According to r2SCAN+rVV10, C10H8Cl4O6Pb (C2/c) has an effective mass of electrons of 4.20 m₀. According to r2SCAN+rVV10, PbLiKSe2 (C2/m) has a centroid of the occupied Se 4p PDOS (E_VBM = 0) of -1.46 eV. At the hybrid DFT (HSE06) level, rhombohedral Al4C3 (R-3m) shows a calculated electronic band gap of 2.16 eV. When it is measured, the band gap is 2.0 eV (approximate value). According to r2SCAN+rVV10, Rb2KInBr6 (P21/c) has a mean Bader basin volume V_Bader of Rb of 29.4 Å³, a mean Bader basin volume V_Bader of K of 20.8 Å³, a mean Bader basin volume V_Bader of In of 15.1 Å³ and a mean Bader basin volume V_Bader of Br of 42.2 Å³.